Calculated properties

crystal	space group	theory	result
rhombohedral IrS2 (iridium disulfide)	#166	r²SCAN+rVV10	average Fermi velocity 2.899 10⁵ m/s
ZrSnPt2S8	C2/m	DFT (r2SCAN)	enthalpy of formation -0.7 eV per atom